| Formula | Symmetry | Case | Functional | Remark | Result |
|---|---|---|---|---|---|
| monoclinic InGa4AsSb4 (010) surface | Cm | 8.6 Å slab | DFT-r2SCAN | - | E_vac − E_VBM 4.8 eV |
| monoclinic Sc5ZrSb6 | C2/m | neutral vacancy on the Sc sublattice (V_Sc) (site 3 of 3), 48-site supercell, all Δμ = 0 relative to the elemental phases | BLYP | doubtful: it includes the strain energy of another functional's geometry | formation energy 2.2 eV |
| NbW2Mo | Immm | - | DFT-PBEsol | - | average volume per atom 16 A^3/atom |
| tetragonal Rh8Al | I4/mmm | - | DFT-PBEsol | - | min. optical phonon freq. at Γ (imag. as negative) 134.3 1/cm |
| monoclinic Ti3Ni4Ge2Si2 | C2/m | neutral H in an interstitial position (H_i), supercell of 33 atoms | DFT-r2SCAN | - | theoretical HOMO-LUMO energy gap ΔEHL 0.000 eV |
| Zn2NI | Pnma | Te substituting for I, 1 in 8 | DD-r2SCANH | - | theoretical largest spacing between adjacent energy levels near the Fermi level 1.773 eV; theoretical HOMO-LUMO energy gap ΔEHL 1.773 eV; net spin magnetization integrated over the cell 1 μ_B; maximum atom-resolved spin moment 0.453 μ_B |
| orthorhombic SrAg2InGa | Imm2 | - | DFT-r2SCAN | - | electronic density of states near the Fermi level (within about 0.2 eV) 0.424 states/eV per atom |
| Mg8Ag6Sn | R-3 | (0001) surface, 11.2 Å film | DFT-r2SCAN | - | avg. NN distance rNN 2.780 Å; film thickness measured between the outermost atomic centers 9.383 Å; minimum nearest-neighbour distance 2.762 Å |
| monoclinic CdSbSe2I (100) surface | C2/m | 13.5 Å slab | HISS+SOC | - | electron affinity χ 4.6 eV |
| RbAuS2 | Cmcm | (100) surface, 11.4 Å film | DFT-r2SCAN | - | electron affinity χ 3.7 eV |
| monoclinic Hf2CoSi2 (010) surface | C2/m | 3.8 Å slab | DFT-r2SCAN | - | surface energy γ 2.5 J/m2 |
| monoclinic MgMnBi2S4Br2 | C2/m | P on the S site (P_S) (4-fold site), sublattice concentration 1/12 | PBEsol+U | not the ground state | net spin magnetization integrated over the cell 14 μ_B; maximum atom-resolved spin moment 4.575 μ_B |
| ullmannite-type IrSbSe | P2_13 | - | DFT-HSE06 | - | average volume per atom 20 A^3/atom |
| hexagonal ScTaN2 | P6_3/mmc | - | DFT-PBEsol | - | electronic density of states near the Fermi level (within about 0.2 eV) 0.025 states/eV per atom |
| tetragonal Ta5WRu4 (101) surface | P4/mmm | 9.4 Å slab | DFT-HSE06 | - | work function φ 4.4 eV |
| hexagonal Be3N2 (10-10) surface | - | 7.4 Å slab | SCAN+rVV10 | - | E_vac − E_VBM 5.2 eV |
| monoclinic HfZrS2Se2 | Cm | 2D slab, number of layers: 1 | rVV10 | - | E_form -1.4 eV/atom |
| InGa3PAs3 | R3m | (11-20) surface, 8.1 Å film | DFT-HSE06 | - | avg. NN distance rNN 2.436 Å; film thickness measured between the outermost atomic centers 7.121 Å; minimum nearest-neighbour distance 2.346 Å |
| rhombohedral Ta3CSe3 | R-3 | 2D slab, thickness of 2 layers | rVV10 | - | electronic density of states near the Fermi level (within about 0.2 eV) 0.461 states/eV per atom |
| Tl4ZrTe4 | C2/m | - | DFT-r2SCAN | - | lattice parameter a 15.02 Å; cell length b 4.355 Å; lattice parameter c 11.26 Å |
| cubic Mn4IrPt3Sn4 | P-43m | - | PET-OMat-S (machine-learned potential) | - | isotropic shear modulus μ (Hill approximation) 23.82 GPa; Hill-averaged Young's modulus 66.60 GPa; largest normal-mode wavenumber at the simulation cell's Brillouin-zone center 189.6 1/cm; mixing energy relative to MnPtSn and MnIrSn in the F-43m structure 3.846 meV per atom; ν (Hill average) 0.398; polycrystalline longitudinal elastic wave velocity vl 3.703 km s⁻¹ |
| cubic TaIrCo4 | F-43m | neutral vacancy on the Ta sublattice (V_Ta), supercell of 24 atoms | DFT (LDA) | - | electronic density of states near the Fermi level (within about 0.4 eV) 1.434 states/eV per atom; spin polarization around the Fermi energy -48.07 %; net spin magnetization integrated over the cell 24.1 μ_B; maximum atom-resolved spin moment 1.467 μ_B |
| PtNi5Al6 | Cmmm | (010) surface, 12.3 Å film | r2SCAN+rVV10 | - | electronic density of states near the Fermi level (within about 0.2 eV) 0.433 states/eV per atom |
| CeLaO2 | R-3m | - | DFT-r2SCAN | - | lattice parameter a 3.574 Å; lattice parameter c 17.51 Å |
| rhombohedral Y2Rh3Ge | R-3m | Si on the Ge site (Si_Ge), sublattice concentration 1/4 | HISS | - | electronic density of states near the Fermi level (within about 0.4 eV) 0.375 states/eV per atom |
| monoclinic GdNbO4 (010) surface | C2/c | 11.0 Å slab | DFT-HSE06 | - | electron affinity χ 3.1 eV |
| triclinic Be2AlGaSi2N6 | P1 | - | SevenNet-l3i5 (machine-learned potential) | - | E_form -1.1 eV/atom |
| trigonal Sr3TaTi2O9 | P-3m1 | neutral Ta-on-Ti antisite defect (Ta_Ti), 45-site supercell, all Δμ = 0 relative to the elemental phases | DFT-HSE06 | doubtful: it includes the strain energy of another functional's geometry | formation energy 1.8 eV |
| cubic AuSnBi | F-43m | - | DFT-r2SCAN | - | electronic density of states near the Fermi level (within about 0.4 eV) 0.376 states/eV per atom |
| cubic NiSn2 | Fm-3m | neutral interstitial Ni (Ni_i), Ni-rich case, periodic cell with 24 atoms | DFT-PBEsol | - | formation energy 1.1 eV |
| tetragonal WPd5Cu4 (101) surface | P4/mmm | 11.0 Å slab | SOGGA | - | work function φ 4.7 eV |
| Ag2Cd4InGaSe8 | Amm2 | - | AM05 | - | harmonic mean of the directional hole effective masses 0.149 m_0 |